crystal & symmetry & case & theory & computed band gap [eV] \\
\hline
AuHfMnRh & F4̄3m, cubic & lattice fixed to that of HfMnIrRh & r²SCAN & 0.00 \\
CaCuSbTe₃ & P2₁/m, monoclinic & - & WC & 0.37 \\